First-principles data

With LAK, we obtain for VFe3 (Pm-3n, #223) (remark: doubtful) a density of states within about 0.2 eV of the Fermi level of 0.728 states/eV per atom, a spin polarisation near the Fermi level of -15.65 % and a largest spin moment on one atom of 2.858 μB.
With PBEsol, we obtain for Ti7W5 (Cmmm, #65) (+3% biaxial strain in the (001) plane) a volume of 16.4 Å³ per atom.
Calculations on MnPd (P4/mmm) (at 3 GPa) with rVV10 (remark: not the ground state) yield a net magnetic moment of 2.18 μB per atom.
With HSE06+D3(BJ), we obtain for C6H7N3O3 (P2_1/c, #14) (-0.8% biaxial strain in the (001) plane) a calculated smallest direct gap of 4.167 eV.
With r²SCAN, we obtain for Mg2VO3 (P-3m1, #164) (remark: doubtful: a missing or small moment may come from starting with too little spin, or none) a lattice constant a of 2.874 Å, a lattice constant c of 7.577 Å, a density of 4.521 g/cm³ and a mean distance to the nearest neighbour of 2.064 Å.
With HSE12s+SOC, we obtain for SrPt2AlGe (P4/nmm, #129) (on the lattice of SrPt2SnGe) a density of states within about 0.2 eV of the Fermi level of 0.472 states/eV per atom.
Calculations on BaGe4O9 (P321) (+1.6% biaxial strain in the (11-20) plane, other dimensions held) with HSE03 yield a calculated smallest direct gap of 4.736 eV.
Calculations on AsS3F (Pc, #7) with SOGGA11 (remark: doubtful: it includes the strain energy of another functional's geometry) yield a formation energy of -0.25 eV per atom.
With WC, we obtain for CaZn (Cmcm, #63) a density of states within about 0.2 eV of the Fermi level of 0.815 states/eV per atom.
With HSE06, we obtain for Bi6In2N (Fm-3m) a calculated band gap of 0.00 eV.
With PBEsol, we obtain for HfZrSn2S8 (C2/m, #12) (remark: doubtful: the result may have an error that comes from the set-up or the analysis) a mean electron effective mass of 0.28 electron masses.
Calculations on Hg8Se3Te5 (P3m1) with MS-PBEl (remark: doubtful: it includes the strain energy of another functional's geometry) yield a formation energy of -0.19 eV per atom.
With PBEsol, we obtain for K2CuAuF6 (I4/mmm, #139) a refractive index at 589 nm of 0.716, an extinction coefficient at 589 nm of 0.976, a refractive index at 193 nm of 1.497 and an extinction coefficient at 193 nm of 0.316.
Calculations on Ti2Ni4AlGa (P4/mmm, #123) with LDA (remark: doubtful: it relaxed to a cell whose proportions differ from the given one's by over 8%) yield a density of states within about 0.2 eV of the Fermi level of 0.849 states/eV per atom.
Calculations on HgScAu (P-62m) with LDA (remark: doubtful: it includes the strain energy of another functional's geometry) yield a formation energy of -0.64 eV per atom.
Calculations on Mn2CoMg (F-43m, #216) with MVS (remark: not the ground state) yield a net magnetic moment of 2.07 μB per atom.